Computed values

[r²SCAN] orthorhombic SnPdY2 [#38], 119Sn Mössbauer parameters: Sn Mössbauer isomer shift with respect to CaSnO3 or SnO2 = 1.79 mm/s, Sn Mössbauer ΔEQ = 0.19 mm/s, electric field gradient (EFG) Vzz at tin nuclei = -2.00 ×10²¹ V/m², Sn quadrupolar asymmetry parameter ηQ = 0.88
[r²SCAN] tetragonal Sn2Pd4Sr [#136], 119Sn Mössbauer parameters: Sn Mössbauer isomer shift with respect to CaSnO3 or SnO2 = 1.84 mm/s, Sn Mössbauer ΔEQ = -0.67 mm/s, electric field gradient (EFG) Vzz at tin nuclei = 8.05 ×10²¹ V/m², Sn quadrupolar asymmetry parameter ηQ = 0.06